Computed values

At the PBEsol level, trigonal Ta2Nb2Cr3 in P3m1, trigonal shows a formation energy from the elements of 0.00 eV/atom.
According to PET-MAD-S 1.6 (machine-learned potential), orthorhombic La3SnSb2 in Immm, orthorhombic has a formation energy from the elements of -1.22 eV/atom.
At the LDA level, MgZr2 in C2/m (remark: doubtful: it includes the strain energy of another functional's geometry) shows a formation energy from the elements of 0.07 eV/atom.
According to r²SCAN, Cd2GeSiP4 in I-4 has a formation energy from the elements of -0.22 eV/atom.